DFT results

Crystal & Space group & Case & Method & Result & measured \\
\hline
Li$_2$Nb$_2$Se$_3$S & P3m1, #156 & uniaxial strain ε = -3% along [11$\bar{2}$0] & r2SCAN & strain energy per atom 8.182 meV atom⁻¹; σ (uniaxial, tension positive) -5.094 GPa & - \\
YHfNO2 & I212121 & - & r2SCAN & average electron effective mass 0.58 m_e & - \\
magnesium metasilicate & R3c, #161 & - & PBEsol & E$_{form}$ -2.77 eV/atom & MgSiO3 (phase not stated): formation enthalpy = -1548 kJ/mol, or -3.2098 eV/atom (298 K) \\
Sm$_2$Rh$_6$BC & Fm$\bar{3}$m, #225 & - & HSE06 & atomic volume 14.6 Å^3/atom & - \\